Relaxed structures from a DFT study of Li on Be's site next to interstitial H in BeO (P63mc)

They can include metastable forms and reference structures, such as a clean host or a free molecule. Learned potentials proposed many of the starting structures, and made any amorphous part.

A periodic cell (Be149HLiO150, charge +1, net moment 1 μB), relaxed in DD-r2SCAN (33.8% exact exchange):
301
Lattice="13.3467 0 0 -6.6734 11.5586 0 0 0 12.998" pbc="T T T"
Be -0.002 1.542 0
Be 2.664 1.544 0.002
Be 5.334 1.549 0.002
Be 8.012 1.548 0
Be 4.001 3.856 0.001
Be 6.672 3.857 0.001
Be 9.343 3.856 0
Be -2.672 6.162 0.003
Be -0.001 6.16 0.001
Be 5.338 6.165 0
Be 8.006 6.165 0.001
Be -4.01 8.474 0.005
Be -1.338 8.474 0.004
Be 1.336 8.471 0.001
Be 6.671 8.476 0
Be -5.344 10.789 0.001
Be -2.674 10.79 0.003
Be -0.001 10.79 0.001
O 0 1.54 1.637
O 2.667 1.541 1.639
O 5.336 1.546 1.637
O 8.012 1.546 1.634
O 10.679 1.542 1.635
O -1.335 3.851 1.635
O 1.335 3.85 1.635
O 4.003 3.853 1.638
O 6.673 3.854 1.639
O 9.343 3.854 1.637
O -2.67 6.162 1.638
O 0 6.16 1.637
O 2.67 6.164 1.636
O 5.338 6.164 1.638
O 8.007 6.164 1.639
O -4.006 8.474 1.639
O -1.333 8.475 1.643
O 1.338 8.473 1.636
O 4.005 8.475 1.636
O 6.673 8.475 1.638
O -5.341 10.788 1.638
O -2.669 10.787 1.646
O 0.002 10.788 1.645
O 2.675 10.79 1.634
O 5.34 10.788 1.635
Be 6.675 0.787 2.14
Be 1.348 10.011 2.139
Be 1.332 0.771 2.164
Be 4.001 0.777 2.155
Be 9.348 0.776 2.156
Be 12.014 0.771 2.162
Be -0.001 3.081 2.163
Be 2.668 3.083 2.163
Be 5.338 3.089 2.164
Be 8.01 3.089 2.162
Be 10.678 3.084 2.162
Be -1.337 5.39 2.162
Be 1.337 5.389 2.159
Be 4.005 5.394 2.164
Be 6.673 5.396 2.165
Be 9.342 5.394 2.166
Be -2.672 7.701 2.166
Be 0.002 7.698 2.16
Be 2.674 7.701 2.161
Be 5.34 7.704 2.164
Be 8.006 7.703 2.166
Be -4.013 10.012 2.156
Be -1.337 10.01 2.152
Be 4.012 10.015 2.156
Be 6.673 10.015 2.162
O 1.336 0.768 3.805
O 4.006 0.771 3.8
O 6.676 0.783 3.782
O 9.344 0.773 3.799
O 12.013 0.769 3.803
O 0.001 3.079 3.802
O 2.672 3.078 3.803
O 5.339 3.082 3.806
O 8.009 3.085 3.803
O 10.676 3.081 3.802
O -1.337 5.388 3.799
O 1.342 5.384 3.796
O 4.005 5.392 3.803
O 6.673 5.394 3.805
O 9.342 5.393 3.804
O -2.671 7.703 3.8
O 0.012 7.694 3.797
O 2.672 7.703 3.805
O 5.339 7.704 3.804
O 8.008 7.705 3.806
O -4.006 10.016 3.796
O -1.327 10.022 3.821
O 1.348 10.015 3.787
O 4.011 10.015 3.797
O 6.674 10.015 3.802
Be 0.014 10.799 4.19
Be 0 1.541 4.33
Be 2.665 1.543 4.328
Be 5.337 1.549 4.32
Be 10.683 1.545 4.327
Be 8.015 1.554 4.314
Be -1.335 3.847 4.328
Be 1.336 3.844 4.328
Be 4.003 3.853 4.33
Be 6.674 3.857 4.33
Be 9.345 3.856 4.33
Be 0.004 6.139 4.307
Be -2.671 6.161 4.333
Be 2.672 6.156 4.326
Be 5.34 6.163 4.331
Be 8.008 6.163 4.332
Be -1.33 8.449 4.348
Be -4.003 8.469 4.329
Be 1.338 8.465 4.309
Be 4.01 8.472 4.326
Be 6.675 8.473 4.331
Be -5.345 10.787 4.325
Be -2.681 10.79 4.259
Be 2.693 10.794 4.295
Be 5.346 10.788 4.325
O -1.309 8.375 5.938
O -2.744 10.818 5.939
O 0.202 10.913 5.884
O 0.001 1.537 5.97
O 2.673 1.535 5.973
O 5.338 1.539 5.975
O 8.011 1.543 5.969
O 10.679 1.542 5.969
O -1.338 3.838 5.968
O 1.341 3.835 5.968
O 9.342 3.85 5.97
O 4.003 3.851 5.971
O 6.672 3.852 5.972
O -2.675 6.148 5.972
O 0.014 6.096 5.95
O 2.669 6.157 5.968
O 5.337 6.163 5.971
O 8.007 6.163 5.971
O -4.001 8.479 5.973
O 1.326 8.478 5.975
O 4.001 8.476 5.971
O 6.673 8.475 5.972
O -5.351 10.787 5.97
O 2.707 10.802 5.951
O 5.346 10.788 5.967
H -2.062 10.229 6.271
Be -0.013 7.569 6.441
Be 1.328 0.772 6.505
Be 3.997 0.82 6.534
Be 9.362 0.793 6.506
Be 12.017 0.773 6.5
Be -0.001 3.076 6.5
Be 2.668 3.08 6.503
Be 5.334 3.104 6.505
Be 8.013 3.107 6.505
Be 10.678 3.082 6.501
Be -1.348 5.367 6.496
Be 1.348 5.361 6.499
Be 4.007 5.391 6.5
Be 6.673 5.398 6.502
Be 9.341 5.394 6.502
Be -2.65 7.7 6.5
Be 2.684 7.679 6.502
Be 5.343 7.699 6.501
Be 8.007 7.697 6.501
Be -4.084 9.988 6.525
Be 1.55 9.96 6.522
Be 4.051 10.01 6.501
Be 6.668 10.013 6.502
Be 6.67 0.887 6.554
Li -0.363 9.431 7.02
O 1.332 0.771 8.138
O 4.001 0.777 8.144
O 9.337 0.769 8.135
O 12.009 0.77 8.135
O -0.003 3.082 8.136
O 2.666 3.083 8.138
O 5.335 3.085 8.138
O 8.007 3.085 8.137
O 10.675 3.082 8.136
O -1.338 5.395 8.133
O 1.33 5.396 8.134
O 4.001 5.395 8.136
O 6.671 5.395 8.137
O 9.339 5.394 8.138
O -2.675 7.709 8.147
O -0.017 7.727 8.11
O 2.663 7.705 8.135
O 5.334 7.706 8.136
O 8.005 7.706 8.137
O -4.011 10.02 8.139
O 1.31 10.012 8.109
O 3.995 10.018 8.132
O 6.668 10.018 8.137
O 6.669 0.786 8.151
O -1.342 10.041 8.28
Be -0.003 1.543 8.669
Be 2.659 1.546 8.677
Be 10.681 1.546 8.67
Be 5.325 1.556 8.69
Be 8.014 1.556 8.684
Be -1.336 3.853 8.668
Be 1.33 3.852 8.67
Be 3.998 3.857 8.671
Be 6.671 3.859 8.672
Be 9.344 3.858 8.67
Be -2.676 6.164 8.669
Be -0.009 6.162 8.665
Be 2.668 6.158 8.67
Be 5.337 6.165 8.669
Be 8.006 6.165 8.67
Be -4.011 8.474 8.675
Be -1.384 8.482 8.733
Be 1.335 8.454 8.684
Be 4.005 8.473 8.67
Be 6.671 8.475 8.669
Be -5.346 10.791 8.677
Be -2.671 10.79 8.699
Be -0.034 10.829 8.746
Be 2.675 10.798 8.679
Be 5.339 10.791 8.671
O -0.004 1.542 10.302
O 2.664 1.545 10.307
O 5.335 1.544 10.314
O 8.008 1.547 10.309
O 10.675 1.541 10.302
O -1.337 3.854 10.301
O 1.331 3.855 10.302
O 4.001 3.855 10.304
O 6.671 3.855 10.304
O 9.341 3.854 10.303
O -2.673 6.164 10.306
O -0.003 6.17 10.297
O 2.666 6.166 10.301
O 5.336 6.166 10.303
O 8.005 6.166 10.304
O -4.008 8.478 10.31
O -1.342 8.467 10.34
O 1.328 8.479 10.302
O 4 8.477 10.301
O 6.669 8.477 10.303
O -5.345 10.789 10.307
O -2.686 10.798 10.334
O 0.011 10.803 10.344
O 2.664 10.787 10.299
O 5.334 10.788 10.301
Be 1.329 0.772 10.837
Be 3.994 0.776 10.849
Be 9.343 0.775 10.837
Be 12.011 0.772 10.834
Be -0.003 3.083 10.833
Be 2.665 3.086 10.836
Be 5.335 3.09 10.839
Be 8.008 3.091 10.837
Be 10.676 3.085 10.833
Be -1.339 5.394 10.833
Be 1.332 5.394 10.832
Be 4.002 5.396 10.834
Be 6.671 5.397 10.835
Be 9.339 5.395 10.835
Be -0.004 7.701 10.848
Be 2.67 7.704 10.835
Be 5.338 7.705 10.834
Be 8.004 7.706 10.836
Be -4.014 10.019 10.847
Be -1.345 10.022 10.848
Be 4.005 10.016 10.834
Be 6.669 10.017 10.835
Be 6.674 0.786 10.857
Be -2.681 7.699 10.851
Be 1.337 10.019 10.851
O 1.332 0.771 12.471
O 4.001 0.775 12.48
O 6.673 0.777 12.483
O 9.343 0.771 12.468
O 12.011 0.771 12.468
O -0.002 3.082 12.468
O 2.668 3.084 12.47
O 5.337 3.087 12.471
O 8.007 3.086 12.47
O 10.676 3.083 12.468
O -1.336 5.394 12.468
O 1.333 5.394 12.467
O 4.002 5.395 12.469
O 6.671 5.395 12.47
O 9.341 5.395 12.47
O -2.674 7.704 12.48
O 0.001 7.704 12.476
O 2.668 7.706 12.467
O 5.337 7.706 12.468
O 8.005 7.706 12.471
O -4.009 10.017 12.48
O -1.336 10.019 12.482
O 1.337 10.016 12.478
O 4.003 10.017 12.467
O 6.671 10.017 12.469
Be 10.679 1.544 12.996
Be -1.335 3.853 12.996
Be 1.332 3.852 12.996
Be 2.668 6.163 12.996
Be 4.005 8.475 12.996
Be 2.674 10.79 12.996
Be 5.339 10.789 12.996

A periodic cell (Be149HLiO150), relaxed in DD-r2SCAN (33.8% exact exchange):
301
Lattice="13.3467 0 0 -6.6734 11.5586 0 0 0 12.998" pbc="T T T"
Be -0.002 1.544 0.003
Be 8.005 1.543 0
Be 10.669 1.553 0.003
Be -1.335 3.855 0.001
Be 1.333 3.855 0
Be 4.003 3.853 0.001
Be 9.341 3.854 0.002
Be -2.67 6.166 -0.001
Be -0.001 6.165 0
Be 2.667 6.165 0
Be 6.668 8.408 0.033
Be -1.336 8.476 -0.001
Be 1.332 8.475 0.001
Be 4 8.476 0.003
Be -5.283 10.826 0.033
Be -0.002 10.788 0.002
Be 2.655 10.789 0.003
Be 5.254 10.837 0.081
O -0.003 1.541 1.644
O 2.668 1.542 1.638
O 5.337 1.542 1.637
O 8.006 1.542 1.638
O 10.674 1.545 1.643
O -1.336 3.854 1.638
O 1.333 3.854 1.638
O 4.003 3.853 1.638
O 6.672 3.853 1.637
O 9.341 3.854 1.639
O -2.67 6.166 1.637
O -0.001 6.165 1.638
O 2.667 6.165 1.638
O 5.337 6.165 1.638
O 8.007 6.165 1.638
O -4.007 8.478 1.639
O -1.336 8.476 1.637
O 1.333 8.476 1.638
O 4.002 8.478 1.644
O -2.671 10.788 1.638
O -0.002 10.789 1.639
O 2.664 10.789 1.643
O 6.671 8.473 1.651
O -5.338 10.791 1.651
O 5.322 10.797 1.677
Be 1.334 0.778 2.178
Be 4.004 0.772 2.166
Be 6.671 0.772 2.167
Be 9.338 0.773 2.171
Be 12.007 0.785 2.189
Be -0.001 3.086 2.168
Be 2.668 3.084 2.166
Be 5.338 3.083 2.166
Be 8.006 3.083 2.167
Be 10.675 3.087 2.169
Be -1.336 5.395 2.166
Be 1.333 5.395 2.166
Be 4.001 5.393 2.166
Be 6.672 5.393 2.166
Be 9.342 5.394 2.166
Be -2.669 7.705 2.165
Be -0.002 7.705 2.166
Be 2.665 7.704 2.168
Be 5.332 7.702 2.178
Be 8.011 7.702 2.175
Be -4 10.016 2.175
Be -1.335 10.017 2.166
Be 1.329 10.017 2.169
Be 3.989 10.015 2.189
Be 6.671 10.019 2.19
O 1.334 0.771 3.81
O 4.004 0.772 3.801
O 6.672 0.771 3.803
O 9.341 0.772 3.806
O 12.01 0.774 3.817
O -0.001 3.084 3.803
O 2.668 3.083 3.802
O 5.338 3.082 3.802
O 8.007 3.082 3.803
O 10.676 3.084 3.804
O -1.335 5.395 3.803
O 1.333 5.394 3.803
O 4.002 5.394 3.802
O 6.672 5.393 3.801
O 9.342 5.394 3.802
O -2.669 7.705 3.801
O -0.001 7.706 3.803
O 2.667 7.705 3.803
O 5.337 7.706 3.81
O 8.007 7.706 3.808
O -4.005 10.018 3.808
O -1.335 10.017 3.802
O 1.333 10.017 3.804
O 4 10.017 3.817
O 6.672 10.018 3.815
Be 0 1.546 4.337
Be 2.672 1.544 4.332
Be 5.339 1.542 4.333
Be 8.006 1.542 4.334
Be 10.673 1.545 4.338
Be -1.336 3.855 4.334
Be 1.334 3.854 4.333
Be 4.004 3.853 4.331
Be 6.673 3.852 4.333
Be 9.341 3.853 4.333
Be -2.669 6.164 4.332
Be -0.001 6.165 4.333
Be 2.668 6.164 4.333
Be 5.338 6.16 4.332
Be 8.007 6.161 4.332
Be -4.002 8.475 4.332
Be -1.335 8.476 4.332
Be 1.332 8.476 4.334
Be 3.999 8.474 4.337
Be 6.673 8.476 4.344
Be -5.339 10.789 4.344
Be -2.667 10.79 4.332
Be -0.001 10.789 4.333
Be 2.664 10.79 4.338
Be 5.337 10.789 4.347
O 0 1.546 5.967
O 2.674 1.544 5.964
O 5.34 1.542 5.969
O 8.007 1.541 5.97
O 10.674 1.543 5.97
O -1.335 3.854 5.969
O 1.335 3.854 5.968
O 4.005 3.852 5.966
O 6.673 3.851 5.969
O 9.342 3.852 5.968
O -2.669 6.164 5.967
O 0 6.165 5.969
O 2.668 6.164 5.968
O 5.338 6.159 5.964
O 8.008 6.159 5.964
O -4 8.473 5.962
O -1.334 8.476 5.967
O 1.333 8.476 5.969
O 3.999 8.474 5.967
O 6.673 8.478 5.981
O -5.34 10.787 5.981
O -2.664 10.79 5.964
O 0 10.789 5.968
O 2.666 10.79 5.97
O 5.342 10.786 5.985
Be 1.337 0.781 6.491
Be 4.006 0.772 6.498
Be 6.673 0.771 6.499
Be 9.341 0.771 6.502
Be 12.011 0.778 6.496
Be 0 3.086 6.5
Be 2.67 3.085 6.497
Be 5.339 3.082 6.498
Be 8.008 3.082 6.499
Be 10.677 3.084 6.499
Be -1.335 5.394 6.499
Be 1.334 5.394 6.499
Be 4.002 5.391 6.497
Be 6.673 5.391 6.498
Be 9.344 5.391 6.497
Be -2.666 7.704 6.498
Be 0 7.705 6.499
Be 2.666 7.704 6.5
Be 5.331 7.698 6.491
Be 8.016 7.698 6.49
Be -3.993 10.014 6.49
Be -1.332 10.017 6.497
Be 1.332 10.017 6.499
Be 3.997 10.014 6.496
Be 6.675 10.016 6.528
O 1.344 0.796 8.115
O 4.008 0.772 8.135
O 6.674 0.77 8.136
O 9.342 0.771 8.138
O 12.007 0.788 8.124
O 0 3.087 8.136
O 2.671 3.09 8.131
O 5.339 3.082 8.135
O 8.009 3.081 8.136
O 10.677 3.086 8.134
O -1.333 5.394 8.135
O 1.333 5.395 8.135
O 3.998 5.388 8.131
O 6.674 5.39 8.135
O 9.349 5.387 8.132
O -2.664 7.702 8.134
O 0.001 7.704 8.135
O 2.665 7.703 8.136
O 5.321 7.685 8.115
O 8.027 7.684 8.113
O -3.977 10.012 8.113
O -1.326 10.015 8.132
O 1.331 10.015 8.134
O 3.987 10.013 8.124
O 6.679 10.014 8.191
Be 6.673 8.377 8.644
Be -5.253 10.837 8.644
Be 0.002 1.546 8.665
Be 5.342 1.542 8.666
Be 8.007 1.541 8.667
Be 2.679 1.557 8.666
Be 10.672 1.552 8.67
Be 6.674 3.85 8.666
Be -1.334 3.855 8.666
Be 1.335 3.855 8.666
Be 4.004 3.853 8.665
Be 9.344 3.851 8.666
Be 5.33 6.148 8.666
Be 8.018 6.148 8.667
Be -2.667 6.163 8.665
Be 0 6.164 8.665
Be 2.667 6.163 8.666
Be -3.998 8.473 8.661
Be -1.332 8.475 8.665
Be 1.333 8.475 8.666
Be 4 8.472 8.665
Be -2.651 10.787 8.667
Be 0.002 10.787 8.666
Be 2.657 10.787 8.67
Be 5.274 10.825 8.657
Li 6.712 9.995 10.04
O 6.672 8.297 10.245
O -5.185 10.878 10.245
O 0.001 1.541 10.301
O 5.345 1.544 10.302
O 8.005 1.542 10.303
O 2.69 1.574 10.301
O 10.664 1.564 10.305
O 6.674 3.846 10.302
O -1.334 3.855 10.304
O 1.334 3.856 10.303
O 4.004 3.853 10.302
O 9.345 3.85 10.303
O 5.321 6.13 10.301
O 8.026 6.131 10.301
O -2.666 6.163 10.302
O 0 6.165 10.302
O 2.666 6.163 10.303
O -4.005 8.477 10.296
O -1.332 8.474 10.302
O 1.333 8.474 10.304
O 4.004 8.475 10.301
O -2.631 10.789 10.301
O 0.003 10.787 10.303
O 2.643 10.788 10.305
O 5.225 10.853 10.276
Be 1.36 0.777 10.815
Be 4.01 0.774 10.826
Be 6.674 0.77 10.831
Be 9.339 0.773 10.83
Be 11.995 0.773 10.824
Be 0 3.08 10.83
Be 2.673 3.092 10.832
Be 5.339 3.082 10.83
Be 8.009 3.081 10.831
Be 10.675 3.088 10.833
Be -1.334 5.395 10.831
Be 1.332 5.395 10.831
Be 3.998 5.386 10.832
Be 6.673 5.386 10.826
Be 9.349 5.385 10.831
Be -2.673 7.708 10.827
Be -0.001 7.704 10.831
Be 2.671 7.706 10.83
Be 5.345 7.68 10.815
Be 8 7.683 10.816
Be -3.989 10.036 10.816
Be -1.324 10.016 10.831
Be 1.328 10.016 10.833
Be 3.993 10.031 10.824
H 6.483 10.127 11.689
O 1.335 0.772 12.473
O 4.003 0.772 12.469
O 6.672 0.77 12.47
O 9.34 0.772 12.473
O 12.005 0.771 12.484
O -0.002 3.081 12.471
O 2.668 3.087 12.472
O 5.337 3.083 12.469
O 8.007 3.083 12.47
O 10.676 3.087 12.473
O -1.335 5.395 12.47
O 1.332 5.395 12.47
O 3.999 5.393 12.472
O 6.672 5.394 12.469
O 9.344 5.393 12.472
O -2.673 7.708 12.468
O -0.001 7.705 12.47
O 2.669 7.707 12.471
O 5.337 7.704 12.473
O 8.002 7.706 12.472
O -4.007 10.022 12.472
O -1.333 10.016 12.472
O 1.33 10.016 12.473
O 4 10.023 12.484
O 6.647 10.032 12.619
Be 2.673 1.549 12.997
Be 5.338 1.542 12.997
Be 6.672 3.852 12.997
Be 5.333 6.157 12.997
Be 8.01 6.159 12.996
Be -4.006 8.477 12.995
Be -2.663 10.789 12.996

A periodic cell (Be149HLiO150, charge -2), relaxed in DD-r2SCAN (33.8% exact exchange):
301
Lattice="13.3467 0 0 -6.6734 11.5586 0 0 0 12.998" pbc="T T T"
Be 5.335 1.541 0.001
Be 8.009 1.541 0.004
Be 10.677 1.539 0
Be -1.333 3.853 0
Be 4.001 3.852 0.001
Be 9.342 3.851 0.002
Be -2.672 6.164 0
Be -0.001 6.164 0.004
Be 2.67 6.163 0.002
Be 5.338 6.167 0.004
Be 8.005 6.167 0.002
Be -4.004 8.479 0
Be -1.336 8.477 0.004
Be 1.334 8.477 0.003
Be 4.003 8.477 0.003
Be 6.671 8.478 -0.001
Be -0.002 10.791 0.002
Be 2.669 10.788 0.003
Be 5.338 10.789 0
O -0.001 1.54 1.635
O 2.666 1.54 1.633
O 5.334 1.532 1.635
O 8.007 1.533 1.638
O 10.679 1.535 1.632
O -1.33 3.855 1.632
O 1.332 3.854 1.635
O 3.993 3.855 1.635
O 6.669 3.851 1.631
O 9.348 3.852 1.636
O -2.666 6.168 1.634
O -0.001 6.166 1.64
O 2.664 6.167 1.638
O 5.33 6.17 1.638
O 8.009 6.171 1.636
O -4.001 8.481 1.632
O -1.335 8.476 1.64
O 1.332 8.476 1.639
O 4 8.478 1.639
O 6.668 8.482 1.632
O -5.341 10.789 1.635
O -2.671 10.786 1.635
O -0.002 10.784 1.638
O 2.667 10.785 1.639
O 5.337 10.788 1.636
Be 1.334 0.771 2.166
Be 4.002 0.769 2.166
Be 6.673 0.771 2.172
Be 9.339 0.772 2.173
Be 12.01 0.77 2.168
Be -0.001 3.083 2.167
Be 2.667 3.083 2.166
Be 5.333 3.08 2.156
Be 8.003 3.082 2.165
Be 10.681 3.079 2.158
Be -1.339 5.395 2.173
Be 1.333 5.395 2.17
Be 4.003 5.395 2.172
Be 6.67 5.392 2.165
Be 9.343 5.395 2.167
Be -2.672 7.703 2.173
Be -0.002 7.705 2.172
Be 2.668 7.705 2.171
Be 5.337 7.704 2.173
Be 8.006 7.712 2.158
Be -4.005 10.018 2.167
Be -1.336 10.017 2.17
Be 1.332 10.018 2.171
Be 4.001 10.017 2.171
Be 6.671 10.017 2.168
O 1.331 0.77 3.8
O 3.993 0.764 3.795
O 6.669 0.766 3.797
O 9.346 0.769 3.8
O 12.015 0.767 3.8
O 0.002 3.079 3.798
O 2.657 3.078 3.795
O 5.312 3.068 3.77
O 8.005 3.079 3.784
O 10.698 3.068 3.773
O -1.336 5.392 3.803
O 1.331 5.394 3.803
O 3.997 5.394 3.797
O 6.668 5.394 3.784
O 9.344 5.396 3.781
O -2.673 7.707 3.803
O -0.003 7.705 3.804
O 2.666 7.706 3.803
O 5.338 7.711 3.8
O 8.006 7.732 3.773
O -4.006 10.023 3.798
O -1.338 10.016 3.803
O 1.333 10.016 3.803
O 4.003 10.018 3.802
O 6.671 10.024 3.8
Be -0.002 1.541 4.334
Be 2.667 1.541 4.334
Be 5.334 1.538 4.331
Be 10.676 1.54 4.335
Be 6.648 3.839 4.325
Be 9.357 3.842 4.309
Be -1.336 3.851 4.334
Be 1.332 3.852 4.335
Be 3.998 3.852 4.331
Be -0.007 6.162 4.34
Be 2.672 6.162 4.34
Be 8.005 6.184 4.309
Be -4.007 8.478 4.334
Be -1.342 8.473 4.34
Be 1.333 8.476 4.338
Be 4.006 8.473 4.339
Be 6.671 8.477 4.335
Be -5.341 10.788 4.334
Be -2.672 10.788 4.335
Be -0.002 10.793 4.34
Be 2.667 10.793 4.339
Be 5.337 10.788 4.335
Be 8.005 1.554 4.361
Be -2.687 6.155 4.368
Be 5.347 6.157 4.361
O 5.318 1.505 5.948
O 6.56 3.789 5.896
O 9.445 3.801 5.879
O 3.962 3.854 5.948
O 8.014 6.281 5.879
O 0.002 1.539 5.969
O 2.662 1.538 5.968
O 8.007 1.518 5.959
O 10.692 1.523 5.966
O -1.311 3.849 5.964
O 1.327 3.854 5.966
O -2.663 6.169 5.975
O 0 6.166 5.971
O 2.659 6.168 5.969
O 5.318 6.177 5.959
O -3.996 8.5 5.964
O -1.335 8.477 5.971
O 1.331 8.475 5.97
O 3.996 8.481 5.967
O 6.664 8.499 5.966
O -5.34 10.792 5.969
O -2.673 10.783 5.966
O -0.003 10.779 5.969
O 2.669 10.78 5.967
O 5.337 10.788 5.969
Be 1.334 0.771 6.5
Be 4.003 0.763 6.501
Be 6.686 0.792 6.495
Be 9.324 0.785 6.5
Be 12.01 0.767 6.5
Be 0.002 3.086 6.5
Be 2.662 3.087 6.501
Be 5.295 3.058 6.496
Be 10.697 3.073 6.488
Be -1.363 5.398 6.498
Be 1.332 5.396 6.498
Be 4.027 5.396 6.496
Be -2.68 7.681 6.498
Be -0.005 7.704 6.498
Be 2.67 7.704 6.499
Be 5.341 7.684 6.5
Be 8.009 7.729 6.488
Be -4.001 10.019 6.5
Be -1.335 10.016 6.498
Be 1.332 10.02 6.499
Be 3.999 10.016 6.499
Be 6.668 10.019 6.5
Be 8.017 3.277 6.592
Be 6.846 5.306 6.592
Be 9.132 5.274 6.572
H 7.988 4.613 7.061
O 3.984 0.743 8.136
O 9.371 0.722 8.14
O 1.33 0.769 8.137
O 6.67 0.757 8.137
O 12.02 0.767 8.138
O 5.207 3.007 8.079
O 0.004 3.082 8.139
O 2.635 3.081 8.136
O 10.722 3.079 8.136
O -1.322 5.398 8.144
O 1.331 5.396 8.138
O 3.99 5.399 8.137
O -2.661 7.717 8.144
O 0 7.707 8.139
O 2.662 7.709 8.139
O 8.026 7.747 8.136
O 5.31 7.756 8.14
O -4.003 10.023 8.139
O -1.336 10.015 8.138
O 1.333 10.011 8.139
O 4.003 10.018 8.138
O 6.673 10.028 8.138
O 8.17 2.943 8.16
O 9.387 5.421 8.223
O 6.633 5.606 8.16
Be 5.329 1.555 8.647
Be 4.01 3.839 8.647
Li 6.694 3.866 8.642
Be 0 1.543 8.662
Be 2.67 1.543 8.658
Be 8.033 1.514 8.668
Be 10.675 1.541 8.657
Be 9.35 3.83 8.684
Be -1.329 3.856 8.663
Be 1.331 3.853 8.665
Be -2.659 6.172 8.678
Be 0.001 6.164 8.663
Be 2.672 6.16 8.66
Be 5.327 6.201 8.668
Be 7.991 6.184 8.684
Be -4 8.481 8.663
Be -1.336 8.479 8.663
Be 1.332 8.476 8.664
Be 3.997 8.487 8.665
Be 6.671 8.476 8.657
Be -5.338 10.789 8.662
Be -2.672 10.786 8.664
Be -0.003 10.794 8.66
Be 2.674 10.778 8.665
Be 5.337 10.788 8.663
O 0 1.542 10.304
O 2.668 1.541 10.302
O 5.337 1.538 10.306
O 8.011 1.519 10.327
O 10.679 1.539 10.306
O 9.356 3.85 10.334
O -1.329 3.855 10.31
O 1.332 3.855 10.307
O 3.999 3.854 10.306
O -2.653 6.175 10.327
O 0.003 6.167 10.308
O 2.663 6.167 10.306
O 5.32 6.179 10.327
O 8.011 6.179 10.334
O -4 8.482 10.31
O -1.331 8.479 10.308
O 1.332 8.476 10.307
O 3.996 8.482 10.31
O 6.671 8.481 10.306
O -5.339 10.79 10.304
O -2.669 10.786 10.307
O -0.002 10.783 10.306
O 2.67 10.78 10.31
O 5.337 10.788 10.305
O 6.674 3.854 10.457
Be 1.337 0.773 10.828
Be 4.01 0.776 10.825
Be 6.672 0.776 10.828
Be 9.339 0.769 10.834
Be 12.009 0.772 10.828
Be 0 3.085 10.83
Be 2.677 3.087 10.825
Be 5.356 3.094 10.835
Be 7.993 3.086 10.836
Be 10.676 3.083 10.835
Be -1.333 5.396 10.836
Be 1.336 5.396 10.831
Be 4.007 5.392 10.828
Be 6.668 5.38 10.836
Be 9.341 5.394 10.829
Be -2.667 7.708 10.836
Be -0.001 7.706 10.832
Be 2.668 7.705 10.831
Be 5.335 7.704 10.833
Be 8.007 7.705 10.835
Be -4.003 10.018 10.83
Be -1.333 10.019 10.831
Be 1.332 10.019 10.831
Be 4.001 10.017 10.834
Be 6.672 10.016 10.828
O 1.333 0.771 12.468
O 3.999 0.767 12.468
O 6.67 0.767 12.474
O 9.347 0.764 12.475
O 12.014 0.769 12.468
O 0.002 3.081 12.47
O 2.663 3.081 12.468
O 5.32 3.073 12.495
O 8.022 3.071 12.498
O 10.686 3.079 12.476
O -1.331 5.394 12.475
O 1.333 5.395 12.472
O 3.998 5.394 12.474
O 6.67 5.413 12.498
O 9.345 5.396 12.478
O -2.668 7.711 12.475
O -0.001 7.706 12.473
O 2.667 7.707 12.473
O 5.334 7.715 12.475
O 8.008 7.717 12.476
O -4.005 10.021 12.47
O -1.336 10.017 12.472
O 1.333 10.016 12.473
O 4.004 10.018 12.473
O 6.672 10.022 12.468
Be -0.001 1.541 12.996
Be 2.669 1.542 12.994
Be 1.335 3.853 12.996
Be 6.672 3.853 12.982
Be -5.34 10.789 12.996
Be -2.67 10.79 12.996
